Computed values

compound & symmetry & method & result \\
\hline
Mn2GaGe & I4mm & r2SCAN meta-GGA & magnitude of e²qQ/h at the Ge site 47.4 MHz; highest Ge NQR frequency 7.90 MHz \\
Sr2InTiS5 & Cmc2_1 & r2SCAN meta-GGA & magnitude of e²qQ/h at the Ti site 39.3 MHz; highest Ti NQR frequency 8.41 MHz \\
La14ScIn & P4/mmm & r2SCAN meta-GGA & magnitude of e²qQ/h at the In site 28.6 MHz; highest In NQR frequency 4.77 MHz \\
Ba6BiSb2As & P2_1/c & r2SCAN+rVV10 & magnitude of e²qQ/h at the Sb site 95.6 MHz; highest Sb NQR frequency 27.0 MHz; electric field gradient (EFG) Vzz at arsenic nuclei 4.85 ×10²¹ V/m²; asymmetry parameter η of the As EFG tensor 0.45; magnitude of e²qQ/h at the As site 36.5 MHz; highest As NQR frequency 18.8 MHz \\
La2Ni2Al3 & C2/m & r2SCAN meta-GGA & magnitude of e²qQ/h at the Ni site 9.05 MHz; highest Ni NQR frequency 4.56 MHz \\
ScRu2Ga & P4/mmm & r2SCAN meta-GGA & magnitude of e²qQ/h at the Ru site 43.0 MHz; highest Ru NQR frequency 12.9 MHz; electric field gradient (EFG) Vzz at gallium nuclei 3.77 ×10²¹ V/m²; asymmetry parameter η of the Ga EFG tensor 0.00; magnitude of e²qQ/h at the Ga site 15.6 MHz; highest Ga NQR frequency 7.79 MHz \\
V2Ni2Pd & P4/mbm & r2SCAN meta-GGA & magnitude of e²qQ/h at the Ni site 8.85 MHz; highest Ni NQR frequency 4.49 MHz; electric field gradient (EFG) Vzz at palladium nuclei 0.64 ×10²¹ V/m²; asymmetry parameter η of the Pd EFG tensor 0.00; magnitude of e²qQ/h at the Pd site 10.3 MHz; highest Pd NQR frequency 3.08 MHz \\
WRhPdPt & P4mm & r2SCAN meta-GGA & magnitude of e²qQ/h at the Pd site 20.4 MHz; highest Pd NQR frequency 6.12 MHz \\
Mg2ZnRuO6 & R3 & r2SCAN meta-GGA & magnitude of e²qQ/h at the Ru site 74.7 MHz; highest Ru NQR frequency 22.4 MHz \\
GdPt2In & P6_3/mmc & r2SCAN meta-GGA & magnitude of e²qQ/h at the In site 296 MHz; highest In NQR frequency 49.3 MHz \\
Zr2Au6Al & C2/m & r2SCAN meta-GGA & magnitude of e²qQ/h at the Al site 2.66 MHz; highest Al NQR frequency 0.778 MHz \\
La2Ni3ZnGa4 & P-4m2 & r2SCAN meta-GGA & magnitude of e²qQ/h at the Zn site 2.23 MHz; highest Zn NQR frequency 0.670 MHz \\
SrIrCuGe2 & I-4m2 & r2SCAN meta-GGA & magnitude of e²qQ/h at the Cu site 15.2 MHz; highest Cu NQR frequency 7.62 MHz; electric field gradient (EFG) Vzz at germanium nuclei -7.60 ×10²¹ V/m²; asymmetry parameter η of the Ge EFG tensor 0.83; magnitude of e²qQ/h at the Ge site 36.0 MHz; highest Ge NQR frequency 5.66 MHz \\
Sc2Ti2Sn2N & I4/mmm & r2SCAN meta-GGA & magnitude of e²qQ/h at the Ti site 45.5 MHz; highest Ti NQR frequency 9.72 MHz; electric field gradient (EFG) Vzz at tin nuclei -2.23 ×10²¹ V/m²; asymmetry parameter η of the Sn EFG tensor 0.09; electric field gradient (EFG) Vzz at nitrogen nuclei 1.62 ×10²¹ V/m²; asymmetry parameter η of the N EFG tensor 0.11 \\
Ca2Pt4CuAl3 & P-4m2 & r2SCAN meta-GGA & magnitude of e²qQ/h at the Cu site 0.929 MHz; highest Cu NQR frequency 0.464 MHz \\
KSrBi & Pnma & r2SCAN+rVV10 & magnitude of e²qQ/h at the Sr site 14.9 MHz; highest Sr NQR frequency 2.46 MHz; electric field gradient (EFG) Vzz at bismuth nuclei 5.55 ×10²¹ V/m²; asymmetry parameter η of the Bi EFG tensor 0.15; magnitude of e²qQ/h at the Bi site 56.6 MHz; highest Bi NQR frequency 9.42 MHz \\
MgNi4Zn3 & P4/mmm & r2SCAN meta-GGA & magnitude of e²qQ/h at the Ni site 6.57 MHz; highest Ni NQR frequency 3.32 MHz \\
CuTaF6 & I4/m & r2SCAN meta-GGA & magnitude of e²qQ/h at the Ta site 48.9 MHz; highest Ta NQR frequency 10.5 MHz \\
PaNbMoO6 & P-31c & r2SCAN+U & magnitude of e²qQ/h at the Mo site 1.92 MHz; highest Mo NQR frequency 0.544 MHz; electric field gradient (EFG) Vzz at oxygen nuclei 4.61 ×10²¹ V/m²; asymmetry parameter η of the O EFG tensor 0.72; magnitude of e²qQ/h at the O site 2.85 MHz; highest O NQR frequency 0.790 MHz \\
CsNiPS4 & I4/mcm & r2SCAN+rVV10 & magnitude of e²qQ/h at the Ni site 75.9 MHz; highest Ni NQR frequency 37.9 MHz; electric field gradient (EFG) Vzz at phosphorus nuclei -0.88 ×10²¹ V/m²; asymmetry parameter η of the P EFG tensor 0.00; electric field gradient (EFG) Vzz at sulfur nuclei 15.7 ×10²¹ V/m²; asymmetry parameter η of the S EFG tensor 0.72 \\
SrPd2As2 & P4/mmm & r2SCAN meta-GGA & magnitude of e²qQ/h at the As site 124 MHz; highest As NQR frequency 62.0 MHz \\
MgIn6Bi & C2/m & r2SCAN meta-GGA & magnitude of e²qQ/h at the Bi site 72.3 MHz; highest Bi NQR frequency 11.6 MHz \\
Ca2CrTiO6 & P2_1/c & r2SCAN+U & magnitude of e²qQ/h at the Cr site 28.4 MHz; highest Cr NQR frequency 14.2 MHz; electric field gradient (EFG) Vzz at titanium nuclei -2.69 ×10²¹ V/m²; asymmetry parameter η of the Ti EFG tensor 0.69; magnitude of e²qQ/h at the Ti site 16.1 MHz; highest Ti NQR frequency 3.27 MHz \\
SrCuAu2 & R-3m & r2SCAN meta-GGA & magnitude of e²qQ/h at the Cu site 18.5 MHz; highest Cu NQR frequency 9.27 MHz \\
Sr2Zn2Sb2O & P6_3/mmc & r2SCAN meta-GGA & magnitude of e²qQ/h at the Sb site 180 MHz; highest Sb NQR frequency 54.0 MHz; electric field gradient (EFG) Vzz at oxygen nuclei 8.77 ×10²¹ V/m²; asymmetry parameter η of the O EFG tensor 0.00; magnitude of e²qQ/h at the O site 5.43 MHz; highest O NQR frequency 1.63 MHz \\
TaVNiPt & Pmmm & r2SCAN meta-GGA & magnitude of e²qQ/h at the V site 3.63 MHz; highest V NQR frequency 0.763 MHz; electric field gradient (EFG) Vzz at nickel nuclei -2.59 ×10²¹ V/m²; asymmetry parameter η of the Ni EFG tensor 0.18; magnitude of e²qQ/h at the Ni site 10.1 MHz; highest Ni NQR frequency 5.09 MHz \\
Sr2CaPt2 & Immm & r2SCAN meta-GGA & magnitude of e²qQ/h at the Ca site 5.98 MHz; highest Ca NQR frequency 1.26 MHz \\
CaMg2As2 & P-3m1 & r2SCAN meta-GGA & magnitude of e²qQ/h at the Mg site 1.26 MHz; highest Mg NQR frequency 0.378 MHz; electric field gradient (EFG) Vzz at arsenic nuclei 0.97 ×10²¹ V/m²; asymmetry parameter η of the As EFG tensor 0.00; magnitude of e²qQ/h at the As site 7.33 MHz; highest As NQR frequency 3.67 MHz \\
Rb2K2CdSb2 & R-3m & r2SCAN+rVV10 & magnitude of e²qQ/h at the K site 3.94 MHz; highest K NQR frequency 1.97 MHz; electric field gradient (EFG) Vzz at cadmium nuclei -27.8 ×10²¹ V/m²; asymmetry parameter η of the Cd EFG tensor 0.00; electric field gradient (EFG) Vzz at antimony nuclei 16.6 ×10²¹ V/m²; asymmetry parameter η of the Sb EFG tensor 0.00 \\
Pd8B2Sb & C2/m & r2SCAN meta-GGA & magnitude of e²qQ/h at the Sb site 103 MHz; highest Sb NQR frequency 28.6 MHz \\
MgRuGe & P4/nmm & r2SCAN meta-GGA & magnitude of e²qQ/h at the Ru site 64.5 MHz; highest Ru NQR frequency 19.3 MHz; electric field gradient (EFG) Vzz at germanium nuclei -2.53 ×10²¹ V/m²; asymmetry parameter η of the Ge EFG tensor 0.00; magnitude of e²qQ/h at the Ge site 12.0 MHz; highest Ge NQR frequency 2.00 MHz \\
TiVBi & I4/mmm & r2SCAN+rVV10 & magnitude of e²qQ/h at the V site 2.50 MHz; highest V NQR frequency 0.536 MHz; electric field gradient (EFG) Vzz at bismuth nuclei -29.2 ×10²¹ V/m²; asymmetry parameter η of the Bi EFG tensor 0.00; magnitude of e²qQ/h at the Bi site 298 MHz; highest Bi NQR frequency 49.7 MHz \\